According to PBEsol+D3, FIOSn2 in Cmme, no. 67 (remark: doubtful: it includes the strain energy of another functional's geometry) has a formation energy per atom of -1.48 eV/atom.